When a Si dangling bond (backed by three O) with added F near the interface of SiO2 on Si(001) under 1.5% biaxial tension (3.6 Å into the amorphous SiO2 from interface 2) is calculated with HSE06 hybrid DFT (remark: one site in one model; the site was built around H, so may be tight; a lower structure may be missing; not checked against measurements), the energy released on binding a free F atom, with the defect in charge state 0 both before and after is 6.93 eV, the binding energy Eb with respect to a free F atom (EF at the Si VBM, Eb > 0 if bound) is 6.93 eV, the F binding energy with respect to the isolated atom, Fermi energy at the centre of the Si band gap (positive if binding is favourable) is 6.93 eV and the energy required to remove F as a free atom with EF at the bottom of the Si conduction band is 6.93 eV.